Computed values

tetragonal SrTiO3 in I4/mcm, Cd on Ti's site, charge -2, atom: Sr with 12 O at 2.59 to 2.98 Å, 3.4 Å from the defect; r2SCAN ΔSCF (remark: such values missed their lab check, which had only other elements); Sr 3d core-level shift relative to the perfect crystal 0.15 eV; Sr 3d initial-state CLS vs. defect-free bulk 0.16 eV; screening contribution to the Sr 3d binding-energy shift with respect to the pristine crystal -0.01 eV
monoclinic zirconium(IV) oxide in P21/c, strontium atom occupying a zirconium lattice site adjacent to a germanium atom occupying a zirconium lattice site, charge -2, atom: Sr with 7 O at 2.30 to 2.54 Å, part of the defect; r2SCAN ΔSCF (remark: such values missed their lab check, which had only other elements); Sr 3d core-level binding energy shift relative to substitutional Sr on the Zr site in charge state -2 0.36 eV; initial-state Sr 3d binding-energy shift with respect to the Sr_Zr defect with charge -2 0.33 eV; final-state screening term in ΔEB(Sr 3d) relative to Sr_Zr(q = -2) 0.03 eV
m-hafnium(IV) oxide, strontium atom occupying a hafnium lattice site adjacent to a nitrogen atom occupying an oxygen lattice site, charge -1, on the O site with 3 Hf at 2.04 to 2.14 Å, atom: Sr with 6 O at 2.27 to 2.64 Å and 1 N at 2.68 Å, part of the defect; HSE06 ΔSCF on r2SCAN geometries (remark: such values missed their lab check, which had only other elements); Sr 3d core-level binding energy shift relative to substitutional Sr on the Hf site in charge state -2 1.35 eV